DFT results

Q: What does DFT (PBEsol) give for a (100)-oriented Ni₃Fe surface (space group No. 139) (3.5-Å-thick slab)?
A: The electronic density of states near the Fermi level (within about 0.2 eV) is 1.196 states/eV per atom, the spin polarization P close to the Fermi level is -67.81 % and the maximum site-projected spin moment is 2.958 Bohr magnetons.

Q: What does DFT (PBEsol) give for a (110)-oriented thortveitite-type Mg₂P₂O₇ surface (15.0-Å-thick slab)?
A: The specific surface energy is 0.52 J m⁻².

Experiment gives SrHfO3 (perovskite) a density of 7.74 g/cm³ (from unit-cell volume).
Task: estimate the DFT (PBEsol) result for tetragonal perovskite SrHfO₃.
Answer: length of lattice vector a 5.708 angstrom, unit-cell parameter c 8.250 angstrom, theoretical density 7.763 g cm⁻³, mean nearest-neighbour distance 2.170 angstrom and average nearest-neighbor distance around Sr (CN = 8) 2.724 angstrom

Experimentally, SiC (phase not stated) has a mean surface energy of 2.8 J/m² (ceramic).
Task: estimate the DFT (PBEsol) result for a (112̄0)-oriented SiC surface (space group No. 160) (7.7-Å-thick slab).
Answer: specific surface energy 2.88 J m⁻²

Q: What does PET-MAD-S 1.6 (machine-learned potential) give for a (112̄0)-oriented ordered In₀.₅Ga₀.₅Sb surface (space group No. 156) (4.4-Å-thick slab)?
A: The specific surface energy is 0.39 J m⁻².

Task: estimate the rev-vdW-DF2 result for a two-dimensional structure of ordered Sn₀.₅Ge₀.₅Se (space group No. 11) (1-layer slab).
Answer: ionisation energy 4.96 eV

Q: What does MACE-MPA-0 (machine-learned potential) give for a neutral N-site vacancy (V_N) (site 2 of 5) in Sc₂In₂GaN₅ (space group No. 8) (relative to the pure elements, supercell of 30 atoms)?
A: The formation enthalpy is 1.75 eV.

Task: estimate the DFT (PBE) result for a (112̄0)-oriented ordered AlP₀.₇₅As₀.₂₅ surface (space group No. 160) (5.9-Å-thick slab).
Answer: electron affinity 5.11 eV

Task: estimate the DFT (PBE) result for the (010) surface of Be3ZnSTeSe2 (space group Cm) (3.8 Å film).
Answer: electron affinity 3.75 eV

Q: What does DFT (LDA) give for a two-dimensional structure of B₄N₃P (space group No. 166) (1-layer slab)?
A: The calculated smallest direct gap is 3.260 eV.

Q: What does AM05 give for a neutral Si-site vacancy (V_Si) (5-fold site) in BaMg₂Zn₂Si₃ (space group No. 115) (32-atom supercell)?
A: The electronic density of states near the Fermi level (within about 0.4 eV) is 0.212 states/eV per atom.

Q: What does r2SCAN+D4 give for a neutral Li interstitial in Al8Se7S (space group Cm) (32-atom cell, from the pure elements) (remark: doubtful: it includes the strain energy of another functional's geometry)?
A: The formation enthalpy is -0.24 eV.

Task: estimate the vdW-DF2 result for a (112̄0)-oriented VTiCN surface (space group No. 160) (4.4-Å-thick slab) (remark: doubtful: it includes the strain energy of another functional's geometry).
Answer: specific surface energy 2.53 J m⁻²

Q: What does DFT (PBE) give for a P atom occupying an As lattice site (P_As) in MoAs (space group No. 109) (25% P-doped, under +0.5% (001) epitaxial strain)?
A: The electronic density of states near the Fermi level (within about 0.4 eV) is 0.662 states/eV per atom.

Q: What does MS2 give for a neutral In-site vacancy (V_In) in ordered In₀.₅Ga₀.₅Te (space group No. 166) (28-atom supercell) (remark: doubtful)?
A: The electronic density of states near the Fermi level (within about 0.4 eV) is 0.320 states/eV per atom.

Task: estimate the PW91 result for a (111)-oriented fluorite-type SrCl₂ surface (space group No. 225) (12.0-Å-thick slab) (remark: doubtful: it includes the strain energy of another functional's geometry).
Answer: specific surface energy 0.13 J m⁻²